Al3P2Sb [Imm2] by PBEsol (remark: doubtful) -> static dielectric constant 11.8
La2C2N4ClF [Pm] by PBEsol -> static dielectric constant 14.0
NbAlBa2O6 [Fm-3m], +3% uniaxial strain along [111], other dimensions held by r2SCAN -> static dielectric constant 39.0
Sr2PdO4 [Cmmm] by PBEsol (remark: doubtful) -> static dielectric constant 11.8